Simulation summary

H-covered 4H-SiC(0001), neutral N atom on Si's site, 0.98 nm² cell
functional: rev-vdW-DF2//r2SCAN+rVV10
remark: r2SCAN+rVV10 missed its lab check; includes a rearrangement of the surface; the dopant has lost some of that site's bonds
segregation energy from the fifth atomic layer to the top atomic layer (negative if favourable): -1.86 eV
segregation energy from the fifth atomic layer to the third atomic layer (negative if favourable): -0.29 eV

H-covered 4H-SiC(000-1), neutral S atom on C's site, 0.98 nm² cell
functional: RPBE//r2SCAN+rVV10
remark: r2SCAN+rVV10 missed its lab check; other bonds change too; the dopant has lost some of that site's bonds
segregation energy from the fifth atomic layer to the top atomic layer (negative if favourable): -1.89 eV

clean (112̄0)-oriented GaN surface, neutral Zn atom on Ga's site, 1.14 nm² slab cell
functional: rev-vdW-DF2//r2SCAN+rVV10
remark: r2SCAN+rVV10 missed its lab check; may include the trapping of the dopant's carrier
segregation energy from the fifth atomic layer to the top atomic layer (negative if favourable): -0.50 eV
segregation energy from the fifth atomic layer to the second atomic layer (negative if favourable): -0.02 eV
segregation energy from the fifth to the third atomic layer (negative if favorable): -0.09 eV
segregation energy from the fifth atomic layer to the fourth atomic layer (negative if favourable): 0.08 eV

(0001̄)-oriented 4H-SiC with its surface capped by H atoms, neutral P atom on C's site, periodic cell with a 0.98 nm² cross section
functional: rev-vdW-DF2//r2SCAN+rVV10
remark: r2SCAN+rVV10 missed its lab check; a state is metallic, and so sensitive to the k-mesh
segregation energy from the fifth atomic layer to the top atomic layer (negative if favourable): -0.65 eV
segregation energy from the fifth atomic layer to the third atomic layer (negative if favourable): -0.19 eV
segregation energy from the fifth atomic layer to the top atomic layer, with that site's H gone to the gas as ½ H2 (negative if favourable): -2.49 eV

clean (112̄0)-oriented GaN surface, neutral In atom on Ga's site, 1.14 nm² slab cell
functional: rev-vdW-DF2//r2SCAN+rVV10
remark: r2SCAN+rVV10 missed its lab check
segregation energy from the fifth atomic layer to the top atomic layer (negative if favourable): -0.36 eV
segregation energy from the fifth atomic layer to the second atomic layer (negative if favourable): -0.06 eV
segregation energy from the fifth to the third atomic layer (negative if favorable): -0.07 eV
segregation energy from the fifth atomic layer to the fourth atomic layer (negative if favourable): 0.03 eV

H-saturated 4H-SiC(112̄0), neutral B atom on Si's site, 1.07 nm² slab cell
functional: RPBE//r2SCAN+rVV10
remark: r2SCAN+rVV10 missed its lab check; may include the trapping of the dopant's carrier
segregation energy from the fifth atomic layer to the top atomic layer (negative if favourable): -0.61 eV
segregation energy from the fifth to the third atomic layer (negative if favorable): 0.02 eV
segregation energy from the fifth atomic layer to the fourth atomic layer (negative if favourable): -0.01 eV
segregation energy from the fifth atomic layer to the top atomic layer, with that site's H gone to the gas as ½ H2 (negative if favourable): -1.99 eV

clean GaAs(111)A-2×2, neutral Si atom on Ga's site, 1.66 nm² cell
functional: HSE06-D3(BJ)//r2SCAN+rVV10
remark: r2SCAN+rVV10 missed its lab check
segregation energy from the fifth atomic layer to the top atomic layer (negative if favourable): -0.46 eV
segregation energy from the fifth to the third atomic layer (negative if favorable): -0.24 eV

clean (112̄0)-oriented GaN surface, neutral O atom on N's site, 1.14 nm² slab cell
functional: rev-vdW-DF2//r2SCAN+rVV10
remark: r2SCAN+rVV10 missed its lab check; may include the trapping of the dopant's carrier
segregation energy from the fifth atomic layer to the top atomic layer (negative if favourable): -1.09 eV
segregation energy from the fifth to the third atomic layer (negative if favorable): -0.16 eV
segregation energy from the fifth atomic layer to the fourth atomic layer (negative if favourable): 0.00 eV

clean AlN(11-20), neutral Y atom on Al's site, 1.07 nm² cell
functional: rev-vdW-DF2//r2SCAN+rVV10
remark: r2SCAN+rVV10 missed its lab check
segregation energy from the fifth atomic layer to the top atomic layer (negative if favourable): -2.44 eV
segregation energy from the fifth atomic layer to the second atomic layer (negative if favourable): -0.37 eV
segregation energy from the fifth atomic layer to the third atomic layer (negative if favourable): -0.21 eV
segregation energy from the fifth atomic layer to the fourth atomic layer (negative if favourable): 0.03 eV

(0001̄)-oriented 4H-SiC with its surface capped by H atoms, neutral O atom on C's site, periodic cell with a 0.98 nm² cross section
functional: rev-vdW-DF2//r2SCAN+rVV10
remark: r2SCAN+rVV10 missed its lab check; includes a rearrangement of the surface; other bonds change too
segregation energy from the fifth atomic layer to the top atomic layer (negative if favourable): -1.68 eV

H-saturated 4H-SiC(0001), neutral Sn atom on Si's site, 0.98 nm² slab cell
functional: RPBE//r2SCAN+rVV10
remark: r2SCAN+rVV10 missed its lab check
segregation energy from the fifth atomic layer to the top atomic layer (negative if favourable): -0.63 eV
segregation energy from the fifth to the third atomic layer (negative if favorable): -0.17 eV